First-principles data

YV2Al4 in I4/mmm, (101) surface, 12.3 Å film | PET-OMat-S (machine-learned potential) | surface energy per unit area 1.63 J/m^2
Pb2SSe in P4/nmm, (101) surface, 12.3 Å film | PET-OMat-S (machine-learned potential) | surface energy per unit area 0.30 J/m^2
NbTa<sub>6</sub> in R-3, (10-10) surface, film thickness 10.6 Å | r2SCAN+SOC (remark: doubtful: it includes the strain energy of another functional's geometry) | surface energy per unit area 2.68 J/m^2
Pd<sub>3</sub>Pt<sub>4</sub> in Immm, (0 1 0) surface, film thickness 9.8 Å | HSE06 hybrid DFT (remark: doubtful: it includes the strain energy of another functional's geometry) | surface energy per unit area 1.80 J/m^2
CaRb<sub>2</sub>Se<sub>4</sub>Sn<sub>2</sub> in C2/m, (0 1 0) surface, film thickness 8.3 Å | mBEEF (remark: doubtful: it includes the strain energy of another functional's geometry) | surface energy per unit area 0.27 J/m^2
AlGaNP in Pmc2<sub>1</sub>, (1 1 0) surface, film thickness 6.1 Å | r2SCAN+D3(BJ)-ATM | surface energy per unit area 0.89 J/m^2
La2PdAl6 in P-3m1, (10-10) surface, 5.2 Å film | r2SCAN+SOC (remark: doubtful: it includes the strain energy of another functional's geometry) | surface energy per unit area 0.95 J/m^2
La2Rh2Ga in Cmce, (110) surface, 10.1 Å film | GGA-PBEsol | surface energy per unit area 1.24 J/m^2
AuCu<sub>2</sub>S<sub>4</sub>Si in I-42m, (1 0 0) surface, film thickness 8.0 Å | r2SCAN meta-GGA | surface energy per unit area 0.52 J/m^2
VCo2NiSi5 in P3m1, (11-20) surface, 7.5 Å film | r2SCAN meta-GGA | surface energy per unit area 2.10 J/m^2
MgPb<sub>2</sub>SSe<sub>2</sub> in Imm2, (0 1 0) surface, film thickness 8.8 Å | HSE06 hybrid DFT | surface energy per unit area 0.23 J/m^2
ruthenium monoboride in Immm, (1 0 0) surface, film thickness 8.7 Å | GAM (remark: doubtful: it includes the strain energy of another functional's geometry) | surface energy per unit area 2.63 J/m^2